Computed values

HSE run on α-Al2O3 (space group R-3c), F on O's site next to La on Al's site, charge 0, spin 1/2, about C1 symmetry, nucleus: O with 4 Al at 1.87 to 2.01 Å, 2.01 Å from the atom with the most spin (remark: this charge is never the stable one) finished: Fermi contact hyperfine coupling a_iso of ¹⁷O = -45.7 MHz, electron–nuclear dipolar coupling constant T for ¹⁷O (A∥ = A_iso + 2T) = -4.43 MHz, ¹⁷O quadrupolar coupling constant CQ = 2.32 MHz, electric field gradient asymmetry parameter = 0.52, integrated spin magnetization in the atom's Voronoi volume = 0.033 electrons, s-orbital spin population in the atom's PAW sphere = 0.005 electrons
HSE run on monoclinic hafnium(IV) oxide, complex of W replacing Hf and Lu replacing Hf (W_Hf–Lu_Hf), charge -1, spin 1, about C1 symmetry, nucleus: O with 1 W at 1.99 Å, 1 Hf at 2.03 Å and 1 Lu at 2.27 Å, 1.99 Å from the atom with the most spin finished: Fermi contact hyperfine coupling a_iso of ¹⁷O = 0.15 MHz, electron–nuclear dipolar coupling constant T for ¹⁷O (A∥ = A_iso + 2T) = -2.67 MHz, ¹⁷O quadrupolar coupling constant CQ = -2.76 MHz, electric field gradient asymmetry parameter = 0.49, integrated spin magnetization in the atom's Voronoi volume = 0.064 electrons, Np↑ − Np↓ in the atom's PAW sphere = 0.017 electrons